Simulation summary

Task: estimate the PET-OMAD-S (machine-learned potential) result for In5NSb4 [No. 65].
Answer: lowest q = 0 optical phonon frequency ν_opt (minus sign if imaginary) -129.6 cm-1

Task: estimate the DFT-PBEsol result for KCdCl2Br [P4/mmm].
Answer: lowest q = 0 optical phonon frequency ν_opt (minus sign if imaginary) -50.77 cm-1, average high-frequency dielectric constant 3.543, isotropically averaged refractive index n(λ → ∞) 1.882 and birefringence Δn (ne − no) 0.070

Q: What does PET-OMat-S (machine-learned potential) give for Ag2CdSiS2Se2 [C2]?
A: The lowest q = 0 optical phonon frequency ν_opt (minus sign if imaginary) is 34.31 cm-1.

Task: estimate the EAM (force field) result for Pd3Fe [P63/mmc].
Answer: lowest q = 0 optical phonon frequency ν_opt (minus sign if imaginary) 72.46 cm-1

Q: What does MACE-MPA-0 (machine-learned potential) give for CoSn2Si2 [No. 12]?
A: The lowest q = 0 optical phonon frequency ν_opt (minus sign if imaginary) is 38.53 cm-1.

Q: What does PET-OMat-S (machine-learned potential) give for In4GaP5 [No. 82]?
A: The lowest q = 0 optical phonon frequency ν_opt (minus sign if imaginary) is 76.29 cm-1.

Q: What does DFT-PBEsol give for Sc2GeTe4 [No. 227]?
A: The lowest q = 0 optical phonon frequency ν_opt (minus sign if imaginary) is 38.45 cm-1.

Q: What does PET-MAD-S 1.6 (machine-learned potential) give for FrRb2TaTe4 [I-42m]?
A: The lowest q = 0 optical phonon frequency ν_opt (minus sign if imaginary) is 27.67 cm-1.

Task: estimate the MACE-MPA-0 (machine-learned potential) result for TiGe [P63/mmc].
Answer: lowest q = 0 optical phonon frequency ν_opt (minus sign if imaginary) 85.09 cm-1

Q: What does DFT-PBEsol give for 4H-ZnS [P63mc] (-1% uniaxial strain along [0001])?
A: The lowest q = 0 optical phonon frequency ν_opt (minus sign if imaginary) is 55.83 cm-1, the average high-frequency dielectric constant is 6.027, the isotropically averaged refractive index n(λ → ∞) is 2.455 and the birefringence Δn (ne − no) is 0.000.
Experimentally, unstrained ZnS (phase not stated) has an electronic permittivity of 5.2. Experimentally, unstrained ZnS (sphalerite, F-43m) has a refractive index of 2.37 (at 589 nm). Experimentally, unstrained ZnS (wurtzite, P63mc) has a size of the birefringence of 0.004 (single crystal, at 1400 nm).

Q: What does SevenNet-0 (machine-learned potential) give for EuMgBi2 [No. 139]?
A: The lowest q = 0 optical phonon frequency ν_opt (minus sign if imaginary) is 24.39 cm-1.

Task: estimate the MACE-MPA-0 (machine-learned potential) result for Mn6C [P-31m].
Answer: lowest q = 0 optical phonon frequency ν_opt (minus sign if imaginary) 109.0 cm-1

Task: estimate the MACE-MPA-0 (machine-learned potential) result for Cd2PbS3 [No. 164].
Answer: lowest q = 0 optical phonon frequency ν_opt (minus sign if imaginary) 35.19 cm-1

Task: estimate the r²SCAN+D3(BJ) result for Pb4H6Cl10Si4 [No. 2] (under an applied pressure of 1.5 GPa).
Answer: lowest q = 0 optical phonon frequency ν_opt (minus sign if imaginary) 25.86 cm-1

Task: estimate the PET-OMat-S (machine-learned potential) result for ZrPtGe4 [P2/m].
Answer: lowest q = 0 optical phonon frequency ν_opt (minus sign if imaginary) -36.15 cm-1

Q: What does MACE-MPA-0 (machine-learned potential) give for Co2Pt3 [No. 12]?
A: The lowest q = 0 optical phonon frequency ν_opt (minus sign if imaginary) is 100.4 cm-1.

Q: What does hybrid DFT (HSE06) give for TiNb4Mo [No. 216]?
A: The lowest q = 0 optical phonon frequency ν_opt (minus sign if imaginary) is 111.6 cm-1.

Task: estimate the SevenNet-l3i5 (machine-learned potential) result for La2Sc2In2O [No. 139].
Answer: lowest q = 0 optical phonon frequency ν_opt (minus sign if imaginary) -95.45 cm-1

Task: estimate the PET-MAD-S 1.6 (machine-learned potential) result for Ge4Si7C [No. 156].
Answer: lowest q = 0 optical phonon frequency ν_opt (minus sign if imaginary) 56.99 cm-1

Task: estimate the hybrid DFT (HSE06) result for In3As2Sb [No. 71].
Answer: lowest q = 0 optical phonon frequency ν_opt (minus sign if imaginary) 29.98 cm-1

Task: estimate the PET-OMat-S (machine-learned potential) result for Pd9CuSn2 [No. 123].
Answer: lowest q = 0 optical phonon frequency ν_opt (minus sign if imaginary) 62.70 cm-1

Q: What does PET-OMat-S (machine-learned potential) give for Li2HCl [No. 166] (ε_biax = +3% in the (0001) plane, all other strains zero)?
A: The lowest q = 0 optical phonon frequency ν_opt (minus sign if imaginary) is 115.6 cm-1.

Task: estimate the MACE-MPA-0 (machine-learned potential) result for L-LiTa3O8.
Answer: lowest q = 0 optical phonon frequency ν_opt (minus sign if imaginary) 45.73 cm-1

Task: estimate the PET-MAD-S 1.6 (machine-learned potential) result for Ti2Zr2CN3 [No. 166].
Answer: lowest q = 0 optical phonon frequency ν_opt (minus sign if imaginary) 135.3 cm-1